In2GeSe [#122] by r2SCAN+rVV10 (remark: without LO-TO splitting) → highest phonon wavenumber at q = 0 (without LO–TO splitting) 247 cm⁻¹
Zn2SnSiP4 [#82] by r2SCAN + SOC → undoped thermopower S at 900 K with relaxation time inversely proportional to the DOS -429 μV K⁻¹
MgZnSnSe4 [I-4] by r2SCAN+rVV10 and r2SCAN → highest electromechanical coupling k² in the thickness-shear mode 1.7 %, maximum e_31,f of a clamped film 0.20 C/m2, maximum energy harvesting figure of merit 0.5 GPa
Cd4TeS3 [R3m], at 300 K by r2SCAN+rVV10 → frequency ω at which the normalized cumulative κ_L of 100 nm grains reaches 50% 46 cm⁻¹, frequency ω at which the normalized cumulative κ_L of 100 nm grains reaches 90% 103 cm⁻¹